Calculated properties

Q: What does SCAN+rVV10 give for Al2AsSb (P-4m2)?
A: The mean electron mass is 0.17 electron masses.

Task: estimate the r2SCAN result for rhombohedral sodium scandium bismuth oxide NaScBi₂O₆ (R3) (+1.5% isotropic strain within the (0001) plane) (remark: doubtful).
Answer: static permittivity 24

Q: What does PBEsol give for BaSrCaF6 (Imm2)?
A: The transverse speed of sound in a polycrystal is 2.612 km/s and the elastic Debye temperature is 344.8 K.

Task: estimate the SevenNet-0 (machine-learned potential) result for orthorhombic ordered Sn₀.₅Ge₀.₅S₂ (Cmmm).
Answer: energy of formation -0.1 eV per atom

Task: estimate the LDA result for Cu2In (C2/c).
Answer: density of states within about 0.2 eV of the Fermi level 0.280 states/eV per atom

Task: estimate the r2SCAN result for orthorhombic intermetallic LuAgCuZn₃ (Amm2).
Answer: density of states within about 0.4 eV of the Fermi level 0.390 states/eV per atom and highest zone-centre vibration of the computed cell 265.3 cm⁻¹

Task: estimate the HSE06 result for Li2CaMgBr4Cl2 (P1) (-2% uniaxial strain along [010]).
Answer: theoretical band gap 5.9 eV

Task: estimate the PBEsol result for SrInAlSe4 (P4/nbm).
Answer: elastic Debye temperature 211.9 K